Calculated properties

r2SCAN+rVV10 with HSE06 band edges predicts that a MoTeS/ZrSSe van der Waals heterostructure (remark: this method failed a lab check: barrier for holes) has a hole barrier from the lower sheet into the upper of -0.0804 eV.
r2SCAN+rVV10 with HSE06 band edges gives a MgCl2/WSeTe van der Waals heterostructure (remark: this method failed a lab check: barrier for holes) a hole barrier from the lower sheet into the upper of 4.61 eV.
r2SCAN+rVV10 with HSE06 band edges predicts that MoTeSe on WSSe (remark: this method failed a lab check: barrier for holes) has a hole barrier from the lower sheet into the upper of 0.516 eV.
r2SCAN+rVV10 with HSE06 band edges predicts that a Ca(OH)2/PtSe2 van der Waals heterostructure (remark: this method failed a lab check: barrier for holes) has a hole barrier from the lower sheet into the upper of 0.366 eV.
r2SCAN+rVV10 with HSE06 band edges predicts that Mo0.25W0.75Se2 on HfS2 (remark: this method failed a lab check: barrier for holes) has a hole barrier from the lower sheet into the upper of -1.49 eV.
r2SCAN+rVV10 with HSE06 band edges gives a MgBr2/W0.75Mo0.25Se2 van der Waals heterostructure (remark: this method failed a lab check: barrier for holes) a hole barrier from the lower sheet into the upper of 2.73 eV.
r2SCAN+rVV10 with HSE06 band edges predicts that a SnSb2Te4/SnSe2 van der Waals heterostructure (remark: unreliable, as it has next to no gap; this method failed a lab check: barrier for holes) has a hole barrier from the lower sheet into the upper of -1.33 eV.
r2SCAN+rVV10 with HSE06 band edges gives an InSe/In2Se3-oct van der Waals heterostructure (remark: this method failed a lab check: barrier for holes) a hole barrier from the lower sheet into the upper of -0.324 eV.
r2SCAN+rVV10 with HSE06 band edges predicts that HfNI on Mo0.75W0.25S2 (remark: this method failed a lab check: barrier for holes) has a hole barrier from the lower sheet into the upper of -0.902 eV.
r2SCAN+rVV10 with HSE06 band edges gives a SnO/MoSTe van der Waals heterostructure (remark: this method failed a lab check: barrier for holes) a hole barrier from the lower sheet into the upper of 1.35 eV.
r2SCAN+rVV10 with HSE06 band edges predicts that PtTeS on ZrS2 (remark: this method failed a lab check: barrier for holes) has a hole barrier from the lower sheet into the upper of -0.494 eV.
r2SCAN+rVV10 with HSE06 band edges gives an YOI/HfS3 van der Waals heterostructure (remark: this method failed a lab check: barrier for holes) a hole barrier from the lower sheet into the upper of 0.288 eV.
r2SCAN+rVV10 with HSE06 band edges predicts that a SrFI/PtSe2 van der Waals heterostructure (remark: this method failed a lab check: barrier for holes) has a hole barrier from the lower sheet into the upper of 1.41 eV.
r2SCAN+rVV10 with HSE06 band edges predicts that CaI2 on PtSTe (remark: this method failed a lab check: barrier for holes) has a hole barrier from the lower sheet into the upper of 2.16 eV.
r2SCAN+rVV10 with HSE06 band edges gives SnO on Mo0.5W0.5Se2 (remark: this method failed a lab check: barrier for holes) a hole barrier from the lower sheet into the upper of 0.731 eV.
r2SCAN+rVV10 with HSE06 band edges gives SnSe2 on GeS (remark: this method failed a lab check: barrier for holes) a hole barrier from the lower sheet into the upper of 0.849 eV.
r2SCAN+rVV10 with HSE06 band edges predicts that a MoTeSe/MgAl2Se4 van der Waals heterostructure (remark: this method failed a lab check: barrier for holes) has a hole barrier from the lower sheet into the upper of 0.357 eV.
r2SCAN+rVV10 with HSE06 band edges predicts that a WSTe/WSe2 van der Waals heterostructure (remark: this method failed a lab check: barrier for holes) has a hole barrier from the lower sheet into the upper of -0.569 eV.
r2SCAN+rVV10 with HSE06 band edges gives a PtTeS/PtSe2 van der Waals heterostructure (remark: this method failed a lab check: barrier for holes) a hole barrier from the lower sheet into the upper of 0.449 eV.
r2SCAN+rVV10 with HSE06 band edges gives a ScOBr/W0.5Mo0.5Te2 van der Waals heterostructure (remark: this method failed a lab check: barrier for holes) a hole barrier from the lower sheet into the upper of 3.25 eV.
r2SCAN+rVV10 with HSE06 band edges gives a LaOBr/ZrS3 van der Waals heterostructure (remark: this method failed a lab check: barrier for holes) a hole barrier from the lower sheet into the upper of 1.28 eV.
r2SCAN+rVV10 with HSE06 band edges gives WSi2N4 on HfNI (remark: this method failed a lab check: barrier for holes) a hole barrier from the lower sheet into the upper of 0.497 eV.
r2SCAN+rVV10 with HSE06 band edges predicts that a PtTeS/HfNBr van der Waals heterostructure (remark: this method failed a lab check: barrier for holes) has a hole barrier from the lower sheet into the upper of -0.512 eV.
r2SCAN+rVV10 with HSE06 band edges predicts that a ScOBr/WSTe van der Waals heterostructure (remark: this method failed a lab check: barrier for holes) has a hole barrier from the lower sheet into the upper of 3.52 eV.
r2SCAN+rVV10 with HSE06 band edges gives a PbBi2Te4/GaS van der Waals heterostructure (remark: this method failed a lab check: barrier for holes) a hole barrier from the lower sheet into the upper of -1.26 eV.
r2SCAN+rVV10 with HSE06 band edges predicts that a HfSe3/MoTeS van der Waals heterostructure (remark: this method failed a lab check: barrier for holes) has a hole barrier from the lower sheet into the upper of -0.529 eV.
r2SCAN+rVV10 with HSE06 band edges predicts that a W0.5Mo0.5Se2/PtSTe van der Waals heterostructure (remark: this method failed a lab check: barrier for holes) has a hole barrier from the lower sheet into the upper of 0.406 eV.
r2SCAN+rVV10 with HSE06 band edges gives CaI2 on In2Se3-tet (remark: this method failed a lab check: barrier for holes) a hole barrier from the lower sheet into the upper of 1.60 eV.
r2SCAN+rVV10 with HSE06 band edges gives a W0.5Mo0.5Se2/MoSeS van der Waals heterostructure (remark: this method failed a lab check: barrier for holes) a hole barrier from the lower sheet into the upper of -0.832 eV.
r2SCAN+rVV10 with HSE06 band edges gives an In2Se3-tet/ZrNI van der Waals heterostructure (remark: this method failed a lab check: barrier for holes) a hole barrier from the lower sheet into the upper of 0.0948 eV.
r2SCAN+rVV10 with HSE06 band edges predicts that AlOCl on PdS2 (remark: this method failed a lab check: barrier for holes) has a hole barrier from the lower sheet into the upper of 2.72 eV.
r2SCAN+rVV10 with HSE06 band edges gives a MoTe2/PtSTe van der Waals heterostructure (remark: this method failed a lab check: barrier for holes) a hole barrier from the lower sheet into the upper of 0.0988 eV.